Crystal; Space group; System; Functional; Remark; Surface formation energy [J m⁻²]
AuCu (110); Pm-3m; 10.8 Å slab; GGA-PBEsol; -; 1.28
GaAl3N3As; P3m1; (11-20) surface, 6.5 Å film; HSE06 hybrid DFT; doubtful: it includes the strain energy of another functional's geometry; 0.64
TiIrAl2 (100); I-4m2; 9.7 Å slab; vdW-DF-cx; doubtful: it includes the strain energy of another functional's geometry; 2.27
ordered Cd0.2Zn0.8Se0.2Te0.8 (100); Imm2; 6.4 Å slab; rev-vdW-DF2; doubtful: it includes the strain energy of another functional's geometry; 0.40
CuZnAs (110); F-43m; 4.1 Å slab; r2SCAN meta-GGA; -; 0.54
platinum disulfide (001); Fd-3m; 12.5 Å slab; HISS+SOC; doubtful: it includes the strain energy of another functional's geometry; 0.99
V7Co6 (10-11); R-3m; 11.9 Å slab; GGA-PBEsol; -; 3.35
Ti3Mo5 (010); C2/m; 4.5 Å slab; HSE06 hybrid DFT; doubtful: it includes the strain energy of another functional's geometry; 2.70
SrCaPtAl; R3m; (11-20) surface, 10.8 Å film; MACE-MPA-0 (machine-learned potential); -; 0.61
ZrRuIn (110); Cmcm; 8.1 Å slab; r2SCAN meta-GGA; -; 1.72
ZrMnGe (010); Pnma; 7.4 Å slab; SCAN+rVV10; doubtful: it includes the strain energy of another functional's geometry; 2.21
ZrAu2Ga (110); Fm-3m; 7.0 Å slab; GGA-PBEsol; -; 1.32
Mg3La3IrPd2 (10-10); P-62m; 6.5 Å slab; r2SCAN meta-GGA; doubtful: it includes the strain energy of another functional's geometry; 0.98
AgCuIn2Bi2; F222; (110) surface, 7.2 Å film; HSE06 hybrid DFT; doubtful: it includes the strain energy of another functional's geometry; 0.41
TaSn2; P6222; (0001) surface, 7.4 Å film; GGA-PBEsol; -; 1.46
PtAg3 (010); C2/m; 8.5 Å slab; r2SCAN meta-GGA; -; 1.26